DFT results

Q: What does binary-encounter-Bethe (BEB) theory on Hartree-Fock orbitals with an ωB97M-V threshold give for gaseous MgCl(NEt2) (name: chloro(diethylamido)magnesium) (remark: not checked against measurements)?
A: The maximum total ionisation cross section by electron impact is 18.7 Å² and the position of the maximum in the electron ionisation cross-section is 71 eV.